r2SCAN meta-GGA predicts that monoclinic Ca8Mg2Rh in C2/m has a colour CIELAB (L*) of 83, a colour CIELAB (a*) of -2, a colour CIELAB (b*) of 10 and a colour CIELAB (C*) of 10.
r2SCAN meta-GGA predicts that orthorhombic BaCa2Zn2 in Cmmm has a colour CIELAB (L*) of 83, a colour CIELAB (a*) of -3, a colour CIELAB (b*) of 7 and a colour CIELAB (C*) of 7.
r2SCAN meta-GGA gives tetragonal LaRhN in P42/mmc a colour CIELAB (L*) of 78, a colour CIELAB (a*) of -3, a colour CIELAB (b*) of 15 and a colour CIELAB (C*) of 15.
r2SCAN meta-GGA predicts that Mg2Ir2PdZn5 in P4/mbm has a colour CIELAB (L*) of 76, a colour CIELAB (a*) of 4, a colour CIELAB (b*) of 9 and a colour CIELAB (C*) of 10.
r2SCAN meta-GGA gives orthorhombic BaCu2Zn2As3 in Cmcm a colour CIELAB (L*) of 70, a colour CIELAB (a*) of -3, a colour CIELAB (b*) of -4 and a colour CIELAB (C*) of 5.
r2SCAN meta-GGA predicts that tetragonal ScRh2PdB in P4/mmm has a colour CIELAB (L*) of 82, a colour CIELAB (a*) of -1, a colour CIELAB (b*) of 2 and a colour CIELAB (C*) of 2.
r2SCAN meta-GGA gives tetragonal Nb3Ru5B2 in P4/mbm a colour CIELAB (L*) of 81, a colour CIELAB (a*) of 0.00, a colour CIELAB (b*) of -1 and a colour CIELAB (C*) of 1.
r2SCAN meta-GGA gives monoclinic Ca2Ni2Al3 in C2/m a colour CIELAB (L*) of 76, a colour CIELAB (a*) of 0.00, a colour CIELAB (b*) of 3 and a colour CIELAB (C*) of 3.
r2SCAN meta-GGA predicts that orthorhombic Mg2Ir2Ga in Immm has a colour CIELAB (L*) of 79, a colour CIELAB (a*) of 1, a colour CIELAB (b*) of 6 and a colour CIELAB (C*) of 6.
r2SCAN meta-GGA predicts that SrIrPdAl2 in P4/nmm has a colour CIELAB (L*) of 80, a colour CIELAB (a*) of 1, a colour CIELAB (b*) of 2 and a colour CIELAB (C*) of 2.
r2SCAN meta-GGA gives ZnAl14Si in Amm2 a colour CIELAB (L*) of 97, a colour CIELAB (a*) of 0.00, a colour CIELAB (b*) of 0.00 and a colour CIELAB (C*) of 0.00.
r2SCAN meta-GGA gives Mg2Zn2Al in P4/mbm a colour CIELAB (L*) of 88, a colour CIELAB (a*) of -1, a colour CIELAB (b*) of -4 and a colour CIELAB (C*) of 4.